PBEsol run on Pd4CuSn (C2/m, No. 12), V_Pd^{0} (next to 2 Cu, 7 Pd and 3 Sn), 36-atom supercell, referenced to the pure elements finished: energy of formation = 1.09 eV
r2SCAN run on Sc6Ag5Bi (Immm, No. 71), V_Ag^{0} (site 1 of 3), 24-atom supercell, referenced to the pure elements finished: energy of formation = 1.24 eV
HSE06 run on La2Zn3InAl4 (P-4m2, No. 115), Al_La^{0}, 30-atom supercell, referenced to the pure elements (remark: doubtful: it includes the strain energy of another functional's geometry) finished: energy of formation = 3.48 eV
PET-OMat-S (machine-learned potential) run on InGaAl3P5 (Cm, No. 8), V_P^{0} (site 4 of 5), 30-atom supercell, referenced to the pure elements finished: energy of formation = 3.78 eV
PET-OMat-S (machine-learned potential) run on Hf3AlN2 (P63/mmc), neutral Hf-on-Al antisite, 48-atom cell, from the pure elements finished: energy of formation = 0.70 eV
r2SCAN run on AgCuSnTe3 (P21/m, No. 11), Te_Sn^{0}, 24-atom supercell, referenced to the pure elements finished: energy of formation = 0.56 eV
r²SCAN+rVV10 run on NiCuSn2 (Pmma, No. 51), V_Ni^{0}, 32-atom supercell, referenced to the pure elements finished: energy of formation = 0.37 eV
HSE06 run on Sr4Mg3Al (P4/mmm, No. 123), Mg_Sr^{0} (8-fold site), 32-atom supercell, referenced to the pure elements (remark: doubtful: it includes the strain energy of another functional's geometry) finished: energy of formation = 0.42 eV
r²SCAN+D3(BJ)-ATM run on GaAl7N8 (Amm2, No. 38), V_N^{0} (site 1 of 6), 48-atom supercell, referenced to the pure elements finished: energy of formation = 5.02 eV
LDA run on Y8GeAs4S3 (R-3m, No. 166), B_i^{0}, 32-atom supercell, referenced to the pure elements (remark: doubtful: it includes the strain energy of another functional's geometry) finished: energy of formation = 2.25 eV
HSE06 run on Ta3W2Mo3 (R-3m), neutral W-on-Mo antisite, 32-atom cell, from the pure elements (remark: doubtful: it includes the strain energy of another functional's geometry) finished: energy of formation = 0.18 eV
PBEsol run on MgCdZnO3 (P-4m2, No. 115), V_Zn^{0}, 48-atom supercell, referenced to the pure elements finished: energy of formation = 5.86 eV
HSE06 run on SnSi7C2 (Cm, No. 8), V_Si^{0} (site 4 of 7), 30-atom supercell, referenced to the pure elements (remark: doubtful: it includes the strain energy of another functional's geometry) finished: energy of formation = 4.14 eV
r²SCAN+D4 run on In7As2Sb5 (P1, No. 1), Sb_i^{0}, 42-atom supercell, referenced to the pure elements (remark: doubtful: it includes the strain energy of another functional's geometry) finished: energy of formation = 2.46 eV
PET-OMat-S (machine-learned potential) run on FeCo4Ga3 (R-3m, No. 166), V_Ga^{0} (8-fold site), 32-atom supercell, referenced to the pure elements finished: energy of formation = 2.05 eV
HSE06 run on Ca2Pt4Zn3Ga (P-4m2, No. 115), V_Ca^{0}, 30-atom supercell, referenced to the pure elements (remark: doubtful: it includes the strain energy of another functional's geometry) finished: energy of formation = 3.56 eV
PBEsol run on YNi2Zn3 (P6/mmm, No. 191), Y_Ni^{0}, 36-atom supercell, referenced to the pure elements finished: energy of formation = 1.90 eV
r²SCAN+D3(BJ) run on Ga4NP3 (P3m1), neutral P-on-N antisite, 32-atom cell, from the pure elements (remark: doubtful: it includes the strain energy of another functional's geometry) finished: energy of formation = -1.21 eV
r2SCAN run on Ta3TiV2C6 (P3m1, No. 156), Va_Ti^{0}, 48-atom supercell, referenced to the pure elements finished: energy of formation = 6.41 eV
BEEF-vdW run on MgPb2S2Se (I4/mmm, No. 139), V_Pb^{0}, 30-atom supercell, referenced to the pure elements (remark: doubtful: it includes the strain energy of another functional's geometry) finished: energy of formation = 2.28 eV
r2SCAN run on Mo9Pt2Ag (P2/m), neutral Pt-on-Mo antisite (site 1 of 4), 24-atom cell, from the pure elements finished: energy of formation = -0.73 eV
PBEsol run on Ti6GaSn2 (P31m, No. 157), Sn_Ti^{0} (11-fold site), 27-atom supercell, referenced to the pure elements finished: energy of formation = 1.47 eV
PBEsol run on WMoIr3Co3 (P-6m2), neutral Ir vacancy, 24-atom cell, from the pure elements finished: energy of formation = 3.03 eV
PBEsol+D3(BJ) run on Al8PAs5Sb2 (Pm, No. 6), Sb_As^{0} (site 4 of 5), 48-atom supercell, referenced to the pure elements (remark: doubtful: it includes the strain energy of another functional's geometry) finished: energy of formation = 0.63 eV
HSE06 run on Cu2InAlO4 (Pmma), neutral Cu-on-In antisite, 32-atom cell, from the pure elements (remark: doubtful: it includes the strain energy of another functional's geometry) finished: energy of formation = 2.91 eV
HSE06 run on NbTi3O8 (C2/m, No. 12), V_Ti^{0} (site 2 of 2), 36-atom supercell, referenced to the pure elements (remark: doubtful: it includes the strain energy of another functional's geometry) finished: energy of formation = 7.02 eV
PET-OMat-S (machine-learned potential) run on InAl2BP4 (Pm, No. 6), V_Al^{0} (site 1 of 2), 32-atom supercell, referenced to the pure elements finished: energy of formation = 3.17 eV
r²SCAN+D3(BJ)-ATM run on Pd2AgCu5 (I4/mmm, No. 139), V_Ag^{0}, 32-atom supercell, referenced to the pure elements finished: energy of formation = 1.04 eV
LDA run on Mg6InAl (P4/mmm, No. 123), V_Mg^{0} (next to 4 Al and 8 Mg), 32-atom supercell, referenced to the pure elements (remark: doubtful: it includes the strain energy of another functional's geometry) finished: energy of formation = 0.88 eV
HSE06 run on Y3Ir2NiAl3 (P31m, No. 157), V_Y^{0}, 27-atom supercell, referenced to the pure elements (remark: doubtful: it includes the strain energy of another functional's geometry) finished: energy of formation = 3.90 eV
r2SCAN run on Hf4ZnInN2 (P-6m2, No. 187), V_N^{0}, 32-atom supercell, referenced to the pure elements (remark: doubtful) finished: energy of formation = 4.65 eV
PET-MAD-S 1.6 (machine-learned potential) run on Ca3Pt2Rh2Ge4 (Immm, No. 71), V_Ge^{0} (3-fold site), 33-atom supercell, referenced to the pure elements finished: energy of formation = 1.83 eV